Computed values

[DFT (PBE)] TiSn3S7Te (R3m), +1.5% biaxial strain in the (0001) plane (remark: doubtful: the gap is so narrow that the bands may be crossed or inverted): computed band gap = 0.10 eV
[DFT-LDA] SrAg2As2 (P4/nmm) (remark: doubtful: it includes the strain energy of another functional's geometry): formation enthalpy = -0.47 eV/atom